Simulation summary

According to PBE0-D3(BJ)//ωB97X-D3(BJ), the gas-phase dissociative electron attachment e⁻ + CuCp(CO) → Cu(CO) + Cp⁻ (remark: not checked against measurements) has a thermodynamic energy threshold E_thr at 0 K of 1.95 eV.
At the CCSD(T)//ωB97X-D3(BJ) level, the reaction WH2F(g) + e⁻ → WH2(g) + F⁻(g) (remark: not checked against measurements) shows a thermodynamic energy threshold E_thr at 0 K of 2.44 eV.
According to ωB97M-V//ωB97X-D3(BJ), the gas-phase dissociative ionization e⁻ + MeNH2 → NHMe⁺ (rearranged) + H + 2 e⁻ (parent molecule: methylamine) has a thermodynamic energy threshold E_thr at 0 K of 10.13 eV.
At the r2SCAN-D4//ωB97X-D3(BJ) level, the gas-phase dissociative electron attachment e⁻ + AlH2(NEtMe2) → AlH(NEtMe2)⁻ (as loosely held pieces) + H (remark: not checked against measurements) shows a thermodynamic energy threshold E_thr at 0 K of 2.89 eV.
According to r2SCAN-D4//ωB97X-D3(BJ), the gas-phase ion-pair dissociation e⁻ + GeH2(OH2) → GeH(OH2)⁺ + H⁻ + e⁻ (remark: not checked against measurements) has a thermodynamic energy threshold E_thr at 0 K of 8.85 eV.
According to r2SCAN-D4//ωB97X-D3(BJ), the gas-phase dissociative ionization e⁻ + GaMe2(SiH3) → GaMe2 + SiH3⁺ + 2 e⁻ (remark: not checked against measurements) has a thermodynamic energy threshold E_thr at 0 K of 11.12 eV.
According to B2GP-PLYP-D3(BJ)//ωB97X-D3(BJ), PF3⁻ formation from W(PF3)3 by gas-phase DEA with loss of neutral W(PF3)2 (remark: not checked against measurements) has a thermodynamic energy threshold E_thr at 0 K of 3.53 eV.
According to r2SCAN-D4//ωB97X-D3(BJ), the gas-phase dissociative electron attachment e⁻ + Cu(hfac) → Cu + hfac⁻ (hfac: hexafluoroacetylacetonato) (remark: not checked against measurements) has a thermodynamic energy threshold E_thr at 0 K of -0.20 eV.
According to ωB97M-V//ωB97X-D3(BJ), the gas-phase ion-pair formation e⁻ + BHI → BI⁺ + H⁻ + e⁻ (remark: not checked against measurements) has a thermodynamic energy threshold E_thr at 0 K of 11.37 eV.
According to r2SCAN-D4//ωB97X-D3(BJ), the gas-phase dissociative ionization e⁻ + SiF(NCO) → SiF⁺ + NCO + 2 e⁻ (remark: not checked against measurements) has a thermodynamic energy threshold E_thr at 0 K of 12.40 eV.
At the ωB97M-V//ωB97X-D3(BJ) level, the reaction Ru(CO)3(NH3)(g) + e⁻ → Ru(CO)3(g) + NH3⁺(g) + 2e⁻ (remark: not checked against measurements) shows a thermodynamic energy threshold E_thr at 0 K of 11.50 eV.
According to CCSD(T)//ωB97X-D3(BJ), the reaction B(NH2)2(g) + e⁻ → B(NH2)(g) + NH2⁺(g) + 2e⁻ (remark: not checked against measurements) has a thermodynamic energy threshold E_thr at 0 K of 14.91 eV.
At the ωB97M-V//ωB97X-D3(BJ) level, the gas-phase dissociative ionization e⁻ + MoCpH2 → MoH2⁺ (rearranged) + Cp + 2 e⁻ (remark: not checked against measurements) shows a thermodynamic energy threshold E_thr at 0 K of 10.49 eV.
At the B2GP-PLYP-D3(BJ)//ωB97X-D3(BJ) level, InHCl⁻ formation by electron attachment to gas-phase InHFCl with loss of a neutral fluorine atom (remark: not checked against measurements) shows a thermodynamic energy threshold E_thr at 0 K of 2.56 eV.
According to CCSD(T)//ωB97X-D3(BJ), the gas-phase electron-impact dissociative ionization e + SbBr2(NH2) → SbBr2⁺ + NH2 + 2e (remark: not checked against measurements) has a thermodynamic energy threshold E_thr at 0 K of 10.89 eV.
According to PBE0-D3(BJ)//ωB97X-D3(BJ), SnBr3⁻ formation by electron attachment to gas-phase SnFBr3 with loss of a neutral fluorine atom (remark: not checked against measurements) has a thermodynamic energy threshold E_thr at 0 K of 0.43 eV.